Computed values

* Ru replacing Cu at the coincident-site interface formed by Al-terminated θ-CuAl2(001) and N-terminated WC-type TaN(0001), 1 solute per 1.08 nm², 3:15 surface unit cell match, twist angle 15°, TaN strain 0.1% and -3.7%: RPBE (remark: the same calculation in r2SCAN missed its lab check; an idealized interface, with no sites tried inside the TaN; the fracture surfaces are metastable; the conductor would break within itself first) Rice-Wang strengthening energy per solute atom (positive = strengthening, negative = embrittling), solute remaining on the CuAl2 surface -0.25 eV
* the reaction SiHI2* → SiHI* + I* on Si/Ti-terminated C54-TiSi2(131) (axes a < b < c): RPBE//rev-vdW-DF2 (remark: not checked against measurements) energy of reaction with all species adsorbed separately -0.86 eV
* hydrogen-passivated Ge(100)-2×1 surface with one hydrogen atom on each dimer atom, etch step (*Ge)2(*GeH)Ge• + CF3I(g) → (*Ge)2(*GeH)GeI + CF3(g) (the dangling bond taking I from CF3I), 1.28 nm² supercell: HSE06-D3(BJ)//r2SCAN+rVV10 (remark: this method missed its lab check on barriers; no saddle was found; semilocal DFT tends to lower or remove radicals' barriers; the barrier from the intact adsorbed state is unknown) effective barrier (largest energy rise from an earlier to a later state along the pathway, including desorption) 0.11 eV
* β-Si3N4(0001) surface with 6.0 NH2 groups and 6.0 NH groups per nm², etch step (*N)2(*NH)SiCl + HCl(g) → (*N)(*NH)SiCl2 + *NH (HCl breaking the Si-N back bond (to *N)), 1.50 nm² supercell: HSE06-D3(BJ)//r2SCAN+rVV10 with a ωB97M-V cluster correction (remark: r2SCAN+rVV10 missed its lab check on barriers; a higher saddle may lie on the way; a proton is already shared or passed in the adsorbed state; the saddle covers only part of the step) activation energy from the adsorbed state 3.14 eV
* hydroxylated α-Al2O3(0001) surface with 15.3 nm⁻² of bridging OH, reaction O-H* + NbF5 → O-NbF4* + HF (first ligand exchange), 1.37 nm² surface cell: RPBE//r2SCAN+rVV10 (remark: r2SCAN+rVV10 missed its lab check on barriers; other bonds change too) activation energy from the adsorbed state 1.06 eV
* shorted MIM capacitor with Ni(001) electrodes and a tetragonal (P42/nmc) Hf0.5Zr0.5O2(100) dielectric, 8 cation planes thick, ordered alloy, clamped to the polar phase's lattice, pseudocubic indices, fourfold axis in the plane along the polar phase's long axis, fcc Ni strained to fit the film, abrupt single-domain model: HSE06 band edges on the r2SCAN+rVV10 line-up (remark: this method missed its lab check) Φ_Bn averaged over both interfaces 1.65 eV, two-interface average hole barrier Φ_h 4.34 eV
* amorphous CaMgSi2O6, reaction Ca-O + H2 → Ca-H + H-O of one molecule with one Ca-O bond, at one 2.45 Å bond picked for a low product, with the attacked Ca bonded to 5 O, and the leaving O to 1 Si, 1 Mg and 1 Ca at angles of 98° and 137° to the bond: transition-state theory on r2SCAN+rVV10 (remark: not checked against measurements; a learned potential made the glass; other bonds change too; may be several orders of magnitude too high; the search is unsure in glasses with a metal; includes the molecule's move from another atom, where it may react more easily; no tunnelling or back reaction) log10 of the first-order rate constant in s⁻¹ at 25 °C for a molecule adjacent to the bond -4.3
* Hf (P6_3/mmc), Cr_Hf: r2SCAN meta-GGA (remark: not checked against measurements) dissolution energy of Cr, referenced to bulk Cr 0.82 eV
* monoclinic ZrO2 (P2_1/c), Ca_Zr–H_i, charge 0, spin 1/2, about C1 symmetry, nucleus: O with 1 H at 1.83 Å, 2 Zr at 2.02 to 2.09 Å and 1 Ca at 2.25 Å, 2.77 Å from the atom with the most spin: DD-PBE0 on HSE06 geometries (remark: this charge is never the stable one) isotropic hyperfine parameter a for ¹⁷O -3.68 MHz, axial component of the ¹⁷O hyperfine tensor, (A∥ − A_iso)/2 -3.39 MHz, ¹⁷O quadrupole coupling constant 1.52 MHz, N↑ − N↓ in the atom's Voronoi cell 0.018 electrons
* Si vacancy with added 4 H near the interface of Si3N4 on Si(001), Si side of interface 1, d = 1.2 Å: HSE06 hybrid DFT (remark: one site in one model; one charge is only metastable; this method missed its lab check) ε(+1/0) − E_VBM, Si -0.27 eV
* Zn_Hf defect near the interface between amorphous HfO2 and the amorphous InGa3Zn2O8 beneath it, at a depth of 0.1 Å in amorphous InGa3Zn2O8 from interface 1, 6-fold coordinated by O: HSE06 hybrid DFT (remark: one site in one model; a metastable level; includes a wider rearrangement of the stack; involves a charge at which the stack's own anions bond to each other; not converged with the cell's size; this method missed its lab check) defect level (+1/0) above E_V of a-InGa3Zn2O8 1.76 eV, thermodynamic transition level (+1/0), energy below the conduction band minimum of amorphous InGa3Zn2O8 1.10 eV, defect level (+1/0) above E_V of a-HfO2 1.21 eV, thermodynamic transition level (+1/0), energy below the conduction band minimum of amorphous HfO2 4.35 eV
* Cu (Fm-3m), decohesion at a (111) layer of aluminum atoms substituting for copper, Al coverage of the plane 18.09 atoms nm⁻² or 1 per primitive 1×1 cell, no net cell charge, cleavage through a 2.06 Å interlayer gap: RPBE on rescaled r2SCAN geometries (remark: not checked against measurements) Griffith work of fracture after relaxation (both fracture surfaces together) 1.917 J/m²
* Ru(CO)4 adsorbed on Ru/Si-terminated CsCl-type RuSi(110) precovered with 6.2 CH3 per nm², 0.97 nm² surface supercell: optB88-vdW//rev-vdW-DF2 (remark: the same calculation in rev-vdW-DF2 missed its lab check on clean surfaces; the surface itself rearranges; an adsorbed state may be short-lived; it may split as it lands) change in E_ads with respect to the pristine surface (positive = less strongly bound) 0.67 eV
* Si diffusion within the Σ5 symmetric tilt grain boundary with (310) boundary plane and [001] tilt axis in fcc Al: DFT (PBEsol) (remark: the same calculation in r2SCAN missed its lab check) Si_Al–V_Al pair migration barrier along [001] 0.43 eV, Si_Al–V_Al pair migration barrier along [1-30] 0.76 eV, migration activation energy E_m of interstitial(cy) Si parallel to [001] 0.33 eV, migration activation energy E_m of interstitial(cy) Si parallel to [1-30] 0.73 eV
* amorphous oxide of In and Zn in the atomic ratio 5:1, In atom (bonded to 6 O; 3.73 Å from the defect) at interstitial H (charge -1; as H on metal; nearest metals In at 1.9 Å, In at 1.9 Å, In at 3.2 Å, In at 3.2 Å and In at 3.5 Å): LAK on r2SCAN geometries (remark: such values missed their lab check, which had only other elements; a learned potential made the glass; usually not the lowest form at this charge; includes a lasting rearrangement of the glass) ¹¹⁵In NQCC (C_Q) -220 MHz
* fluorinated monoclinic HfO2(-111), with 18.3 F per nm², F atom (bonded to Si, and to Hf of the surface) of intact adsorbed SiF4, coverage 0.76 per nm²: HSE06 ΔSCF on r2SCAN+rVV10 geometries (remark: not checked against measurements; the surface is metastable, as it has a lower form) ΔBE(F 1s) vs. F bonded to Si in SiF4(g) -0.18 eV